Q: What does r²SCAN+rVV10 give for the reaction N-H* + Ir(acac)3 → N-Ir(acac)2* + Hacac (first ligand exchange) on β-Si3N4(0001) with 6.0 NH2 and 6.0 NH per nm² (1.50 nm² cell)?
A: The bond distance of the new Ir-N bond in the product state is 1.88 Å.